Calculated properties

formula & space group & case & functional & remark & result \\
\hline
SrPtGa & P-6m2 & Hg substituting for Ga, 1 in 8 & r2SCAN meta-GGA & - & density of states within about 0.4 eV of the Fermi energy 0.549 states/eV per atom \\
Al$_2$LaSi$_2$ & P-3m1 & - & DFT (PBEsol) & - & density of states within about 0.4 eV of the Fermi energy 0.351 states/eV per atom \\
V$_2$TaGe$_6$ & C222 & Zr atom occupying a vanadium lattice site (Zr$_{\mathrm{V}}$), 1 in 8 & HSE06 hybrid DFT & - & density of states within about 0.4 eV of the Fermi energy 0.318 states/eV per atom \\
Co$_6$CaAs$_4$ & P-6m2 & Ni atom occupying a Co lattice site (Ni$_{\mathrm{Co}}$) (11-fold site), 1 in 18 & r2SCAN meta-GGA & - & density of states within about 0.4 eV of the Fermi energy 0.655 states/eV per atom \\
AlVZnO$_4$ & Imma & Mn atom occupying a vanadium lattice site (Mn$_{\mathrm{V}}$), 1 in 4 & r2SCAN+rVV10 & - & density of states within about 0.4 eV of the Fermi energy 0.169 states/eV per atom; near-E$_F$ spin polarization 99.99 %; total magnetic moment per cell 10 μB; max. atomic spin moment m$_s$ 3.490 μB \\
Al$_5$CoY & P4/mmm & Zn atom occupying an Al lattice site (Zn$_{\mathrm{Al}}$) (12-fold site), 1 in 20 & TM & doubtful: the k-mesh, or the interpolation on it, may be too coarse & density of states within about 0.4 eV of the Fermi energy 0.303 states/eV per atom \\
alpha-pentatantalum trisilicide & I4/mcm & Fe atom occupying a Ta lattice site (Fe$_{\mathrm{Ta}}$) (site 3 of 3), 10% Fe & DFT-LDA & - & density of states within about 0.4 eV of the Fermi energy 0.491 states/eV per atom; near-E$_F$ spin polarization -10.35 %; total magnetic moment per cell 2.264 μB; max. atomic spin moment m$_s$ 1.986 μB \\
Bi$_2$CuZnPd$_{10}$ & I4/mmm & - & MS1 & - & density of states within about 0.4 eV of the Fermi energy 0.676 states/eV per atom \\
Y$_{2}$MnPt$_{3}$Al$_{4}$ & No. 21 & cadmium incorporated on the aluminum sublattice (site 2 of 3), substitution level 1/12 & HSE06 hybrid DFT & - & density of states within about 0.4 eV of the Fermi energy 0.480 states/eV per atom; near-E$_F$ spin polarization -3.42 %; total magnetic moment per cell 11.28 μB; max. atomic spin moment m$_s$ 4.140 μB \\
Al$_2$ZnPdAg$_8$ & I4mm & far pair & r2SCAN meta-GGA & - & density of states within about 0.4 eV of the Fermi energy 0.294 states/eV per atom \\
Ir$_3$Ru & P-6m2 & Cu atom occupying an Ir lattice site (Cu$_{\mathrm{Ir}}$) (next to 12 Ir), 1 in 27 & HSE06 hybrid DFT & - & density of states within about 0.4 eV of the Fermi energy 0.796 states/eV per atom \\
Hf$_2$Cr$_2$C$_3$ & P-1 & - & DFT (PBEsol) & - & density of states within about 0.4 eV of the Fermi energy 0.565 states/eV per atom \\
Ta$_3$Ti$_5$C$_4$ & R3m & Hf atom occupying a Ti lattice site (Hf$_{\mathrm{Ti}}$) (site 1 of 3), 1 in 20 & r2SCAN+SOC & - & density of states within about 0.4 eV of the Fermi energy 0.596 states/eV per atom \\
famatinite Cu$_3$SbS$_4$ & - & - & SOGGA11 & - & density of states within about 0.4 eV of the Fermi energy 0.296 states/eV per atom \\
ZrHf$_3$Se$_3$Te$_5$ & P3m1 & neutral interstitial Hf (Hf$_{\mathrm{i}}$), 48-atom cell & r2SCAN+D3(BJ) & - & density of states within about 0.4 eV of the Fermi energy 0.285 states/eV per atom \\
TaRu2RhAl2 & P4mm & neutral Ta vacancy (8-fold site), 48-atom cell & r2SCAN+SOC & - & density of states within about 0.4 eV of the Fermi energy 0.635 states/eV per atom \\